{"formula": "K4CuP2", "sg": "R-3m", "xc": "DFT (PBEsol)", "E_form [eV/atom]": -0.25}
{"formula": "K4Co7O16", "sg": "P21", "xc": "hybrid DFT (HSE06)", "remark": "doubtful: the cell isn't fully relaxed", "E_form [eV/atom]": -1.04}
{"formula": "In2Au4SbBi", "sg": "Cccm", "xc": "PET-MAD-S 1.6 (machine-learned potential)", "E_form [eV/atom]": -0.07}
{"formula": "14H-SiC", "sg": "P3m1", "xc": "r2SCAN+D3(BJ)", "E_form [eV/atom]": -0.38, "measured": "SiC (3C, F-43m): formation enthalpy = -62.7 kJ/mol (298 K)"}
{"formula": "CoInSn", "sg": "F-43m", "xc": "hybrid DFT (HSE06)", "E_form [eV/atom]": 0.17}
{"formula": "SnGe2SeTe2", "sg": "I4/mmm", "xc": "r2SCAN+rVV10", "remark": "doubtful: it includes the strain energy of another functional's geometry", "E_form [eV/atom]": -0.14}
{"formula": "Ni3Ag", "sg": "Pm-3m", "xc": "PET-OMat-S (machine-learned potential)", "E_form [eV/atom]": 0.23}
{"formula": "Y2Pb", "sg": "P4/nmm", "xc": "PET-MAD-S 1.6 (machine-learned potential)", "E_form [eV/atom]": -0.63}